compound & case & functional & mean Zr charge state from Bader partitioning, positive for electron loss [e] & mean O charge state from Bader partitioning, positive for electron loss [e] \\
\hline
antipolar orthorhombic (Pbca) ZrO2 with uncompensated vacancies on 3.12% of the O sites & clamped to the polar phase's (111) plane at +2% biaxial strain, in its own lowest orientation, Zr32O62 cell & r2SCAN+rVV10 & 2.61 & -1.35 \\